DFT results

- InTlMg2 in R-3m, no. 166: r2SCAN In 5p electron count per atom (filled states) 2.6, centre of gravity of the occupied In 5p states with respect to the Fermi energy -2.77 eV
- LaGaAl2 in Cmcm: r2SCAN ⟨V_Bader⟩(La) 23.9 Å³, ⟨V_Bader⟩(Ga) 24.5 Å³, ⟨V_Bader⟩(Al) 20.0 Å³
- TiW2AlC2 in P63/mmc: r2SCAN distance between the nearest tungsten and carbon atoms 2.12 Å, distance between the nearest titanium and carbon atoms 2.15 Å, distance between the nearest tungsten and aluminum atoms 2.79 Å
- Mn4CrS8 in R-3m: r2SCAN intraband plasma frequency 2.14 eV, Fermi velocity vF (rms) 3.23 ×10⁵ m/s, ρ0λ product 35.7 ×10⁻¹⁶ Ω m², minimum unscreened plasma frequency 2.04 eV, ħω_p (max) 2.19 eV, resistivity × MFP along the best axis 34.5 ×10⁻¹⁶ Ω m²
- WOCl4 in I4, no. 79: r2SCAN+rVV10 shifted to the HSE06 gap optical absorption edge at 1 μm⁻¹ (direct transitions only) 3.00 eV, theoretical blueshift of the absorption onset from the bandgap 0.09 eV, optical absorption edge at 10 μm⁻¹ (direct transitions only) 3.03 eV, direct absorption coefficient at 589 nm 0.00 per μm, ideal PCE at 0.5 μm absorber thickness (direct transitions only) 4.5 %
- PtN4H12Cl2 in I4/mmm, no. 139: r2SCAN+rVV10 shifted to the HSE06 gap refractive index perpendicular to the c axis at 589 nm 1.67, index of refraction for c-polarized light (589 nm) 1.68
- Al3Ru in P42/mnm, no. 136: r2SCAN theoretical Eg (direct) 0.96 eV
- CsLaTiS4 in P21/m: r2SCAN+rVV10 heat of formation -1.94 eV atom⁻¹
- SrIn2NpBr8 in P2/m: r2SCAN+U volume 39.4 Å³ per atom
- Al2AuNi in P4/mmm, no. 123: r2SCAN average Ni Bader charge -1.89 e, average Au Bader charge -1.64 e, average Al Bader charge 1.77 e
- Ti6Rh5Cu in Immm: r2SCAN heat of formation -0.67 eV atom⁻¹
- GaBe2CuSe4 in I-42m, no. 121: r2SCAN absolute value of eQV_zz/h at the beryllium nucleus 0.123 MHz, highest Be NQR frequency 0.061 MHz, electric field gradient Vzz at Ga -2.34 ×10²¹ V/m², ηQ(Ga) 0.00, absolute value of eQV_zz/h at the gallium nucleus 9.67 MHz, highest Ga NQR frequency 4.83 MHz